First-principles data

r2SCAN+rVV10 predicts that MoCl5 adsorbed on a full inhibitor layer of 2,2,6,6-tetramethyl-3,5-heptanedione (enol) (bound by Hthd → C11H19O2* + ½ H2; 1.3 per nm²) on clean (110) surface of tungsten (1.48 nm² cell) (remark: not checked against measurements) has a molecular adsorption energy (negative if bound) of -3.31 eV.
r2SCAN+rVV10 predicts that 1,2,4-triazole adsorbed on bare TiN(100) (1.16 nm² cell) (remark: not checked against measurements) has a molecular adsorption energy (negative if bound) of -1.15 eV.
rev-vdW-DF2//r2SCAN+rVV10 gives dichlorobis(cyclopentadienyl)hafnium adsorbed on a full inhibitor layer of butanethiol (bound by BuSH → C4H9S* + ½ H2; 5.7 per nm²) on clean (0001) surface of ruthenium (1.57 nm² cell) (remark: not checked against measurements) a molecular adsorption energy (negative if bound) of -0.50 eV.
ωB97M-V//r2SCAN+rVV10 gives Mo(CO)6 adsorbed on a full inhibitor layer of trimethoxy(propyl)silane (bound by Si(nPr)(OMe)3 + H* → SiC5H13O2* + CH4O; 2.8 per nm²) on OH-terminated amorphous SiO$_{2}$ (4.1 OH nm⁻²) (1.45 nm² cell) (remark: not checked against measurements; one patch of a glass that a learned potential made; the slab has a lower form) a molecular adsorption energy (negative if bound) of -0.48 eV.
optB88-vdW//r2SCAN+rVV10 gives tetrakis(dimethylamido)hafnium adsorbed on a full inhibitor layer of dichlorodimethylsilane (bound by SiMe2Cl2 + H* → SiC2H6Cl* + HCl; 2.6 per nm²), less one molecule per cell, on amorphous Si3N4 with 4.3 NH2 and 4.3 NH per nm² (1.16 nm² cell) (remark: not checked against measurements; one patch of a glass that a learned potential made; the slab has a lower form) a molecular adsorption energy (negative if bound) of -1.13 eV.
r2SCAN+rVV10 gives bis(ethylcyclopentadienyl)ruthenium adsorbed on a full inhibitor layer of acetic acid (bound by AcOH + OH* → C2H3O2* + H2O; 6.7 per nm²) on OH-terminated amorphous HfO$_{2}$ (6.7 OH nm⁻²) (1.19 nm² cell) (remark: not checked against measurements; one patch of a glass that a learned potential made) a molecular adsorption energy (negative if bound) of -0.75 eV.
optB88-vdW//r2SCAN+rVV10 gives bis(cyclopentadienyl)dihydridomolybdenum adsorbed on a full inhibitor layer of bis(dimethylamino)dimethylsilane (bound by SiMe2(NMe2)2 → SiC6H17N2* + ½ H2; 2.0 per nm²) on clean (110) surface of molybdenum (1.54 nm² cell) (remark: not checked against measurements) a molecular adsorption energy (negative if bound) of -0.84 eV.
rev-vdW-DF2//r2SCAN+rVV10 predicts that MoOCl4 adsorbed on a full inhibitor layer of ethanol (bound by EtOH + OH* → C2H5O* + H2O; 5.4 per nm²) on OH-terminated amorphous Al$_{2}$O$_{3}$ (7.2 OH nm⁻²) (1.11 nm² cell) (remark: not checked against measurements; one patch of a glass that a learned potential made; the slab has a lower form) has a molecular adsorption energy (negative if bound) of -0.49 eV.
optB88-vdW//r2SCAN+rVV10 gives H2 adsorbed on a full inhibitor layer of ethanethiol (bound by EtSH → C2H5S* + ½ H2; 6.1 per nm²) on clean (111) surface of copper (1.48 nm² cell) (remark: r2SCAN+rVV10 missed its lab check on layers' densities and losses) a molecular adsorption energy (negative if bound) of -0.05 eV.